Ba2CoMg4Pt [Pm, no. 6] by HSE06 hybrid DFT (remark: doubtful: it includes the strain energy of another functional's geometry) → total energy with respect to the Amm2 configuration with 67% unlike-atom pairs 1.704 meV per atom
AgAu2Cd2MgY3 [Amm2, no. 38], ordering with Amm2 symmetry, 33% of pairs unlike by PET-MAD-S 1.6 (machine-learned potential) → total energy with respect to the Amm2 configuration with 67% unlike-atom pairs 5.590 meV per atom